Simulation summary

compound & system & functional & bond length Si-N [Å] & shortest bond length Si-C [Å] & longest bond length Si-C [Å] & height above the adsorbate-free surface's top heavy atom [Å] \\
\hline
F-covered α-cristobalite SiO$_{2}$(101) (F coverage = 4.9 nm⁻²) & Si atom (bonded to N and 3 C) of intact adsorbed SiMe3(NMe2), areal coverage of 0.61 per square nanometer & r2SCAN+rVV10 & 1.85 & 1.86 & 1.87 & 1.9 \\